{"compound": "C2/c YNbO4(010) on Fd-3m C(110)", "method": "r²SCAN+rVV10", "shortest distance across [Å]": 1.45}
{"compound": "ScSi on BP(110)", "method": "DFT (r2SCAN)", "interface energy [J/m²]": 0.494}
{"compound": "titanium nitride Ti3N", "space_group": "R-3m", "method": "DFT (r2SCAN)", "energy of formation [eV per atom]": -1.0}
{"compound": "Pt3Ba/SiO2 interface", "method": "r²SCAN with HSE06 band edges", "remark": "a learned potential made the glass; doubtful", "hole barrier [eV]": 6.12}
{"compound": "Sn/Si(110) metal-semiconductor junction", "measured": "Sn on Si: Schottky barrier for electrons = 0.58 eV (100 to 200 K, n-type, polycrystalline contact, (111) and (100) faces, C-V)", "method": "r²SCAN with HSE06 band edges", "electron barrier [eV]": 0.641, "hole barrier [eV]": 0.478}
{"compound": "vertical Sb2Te3/PdSe2 heterostructure of monolayers", "method": "HSE06 with r²SCAN's spin-orbit shift", "computed lower sheet's gap [eV]": 2.25, "computed upper sheet's gap [eV]": 0.718}
{"compound": "tetragonal CaO2(001) grown on P-AuBr(001)", "method": "r²SCAN+rVV10 with HSE06 band edges", "valence offset (film less substrate) [eV]": -0.887, "conduction offset (film less substrate) [eV]": 1.72}
{"compound": "fcc Al(111) on rhombohedral Sr2NI(10-14)", "method": "r²SCAN+rVV10", "shortest distance across [Å]": 1.87, "interface dipole [eV]": 2.01}
{"compound": "cubic AlAs(110) on cubic ZnAl2O4(110)", "method": "r²SCAN+rVV10", "work of separation [J/m²]": 1.64, "shortest distance across [Å]": 1.80, "interface dipole [eV]": 0.411}
{"compound": "vertical MoTeSe/WSeS heterostructure of monolayers", "method": "r²SCAN+rVV10", "binding energy [meV/Å²]": 17.5, "spacing [Å]": 3.44, "interface dipole [eV]": -0.00794}
{"compound": "P21/m Bi2In4S9(001) on Pnma Bi2S3(100)", "method": "r²SCAN+rVV10", "work of separation [J/m²]": 0.599, "shortest distance across [Å]": 2.69, "interface dipole [eV]": 0.220}
{"compound": "rock-salt LiF(100) on cubic NaF(100)", "method": "r²SCAN+rVV10", "work of separation [J/m²]": 0.267, "shortest distance across [Å]": 2.04, "interface dipole [eV]": -0.0621}
{"compound": "cubic MgS(100) on cubic MnS(100)", "method": "r²SCAN+rVV10", "work of separation [J/m²]": 1.21, "shortest distance across [Å]": 2.60, "interface dipole [eV]": -0.336}
{"compound": "InxGa1−xAs (x = 0.75)/In0.25Al0.75As0.5625Sb0.4375 heterojunction, strained to InP (001)", "method": "HSE06+SOC", "electron barrier from the first layer into the second [eV]": 1.10, "hole barrier from the first layer into the second [eV]": -0.0570, "computed first layer's gap [eV]": 0.448, "computed second layer's gap [eV]": 1.49}
{"compound": "P-3m1 MgBr2(0001) on P-3m1 Mg3Sb2(0001)", "method": "r²SCAN+rVV10", "work of separation [J/m²]": 0.201, "shortest distance across [Å]": 2.84, "interface dipole [eV]": -0.250}
{"compound": "Y2O3/GaN gate stack", "method": "r²SCAN with hybrid band edges", "remark": "a learned potential made the glass", "hole barrier [eV]": 0.878}
{"compound": "thallium zinc tin oxide Tl2ZnSnO6", "space_group": "Pna2_1", "system": "non-spin-polarized", "method": "DFT (r2SCAN)", "volume [Å³ per atom]": 13}
{"compound": "tantalum beryllium germanide Ta2Be3Ge", "space_group": "P6_3/mmc", "method": "DFT (r2SCAN)", "net moment [μB per atom]": 0.0}
{"compound": "hexagonal Hf(0001) on TiO2(112) (I4_1/amd)", "method": "r²SCAN+rVV10", "remark": "this method failed a lab check: work of separation", "work of separation [J/m²]": 3.05}
{"compound": "TiIr3Al2 intermetallic", "space_group": "P4/mmm", "method": "DFT (r2SCAN)", "work of adhesion to Cu(001) by r2SCAN [J/m²]": 3.05, "energy of the interface with Cu(001) by r2SCAN [J/m²]": 0.77, "wetting ratio with Cu(001) by r2SCAN": 0.87}
{"compound": "fcc Au(111) on top of rhombohedral CaSnF6(01-12)", "method": "r²SCAN+rVV10 with HSE06 band edges", "remark": "this method failed a lab check: a barrier's change between two metals on one substrate", "electron barrier [eV]": 1.77, "hole barrier [eV]": 6.20}
{"compound": "TaN(10-10) (P-6m2) on monoclinic ZrO2(11-1), lattice match 2", "method": "r²SCAN+rVV10", "shortest distance across [Å]": 2.03, "interface dipole [eV]": 0.313}
{"compound": "hexagonal ZnO(0001)A on orthorhombic Ca2SnO4(010)", "method": "r²SCAN+rVV10", "work of separation [J/m²]": 2.03, "shortest distance across [Å]": 1.91, "interface dipole [eV]": 0.462}
{"compound": "cuprite Cu2O(110) grown on cubic Si(110), lattice match 2", "method": "r²SCAN+rVV10 with HSE06 band edges", "valence offset (film less substrate) [eV]": -0.654, "conduction offset (film less substrate) [eV]": 0.182}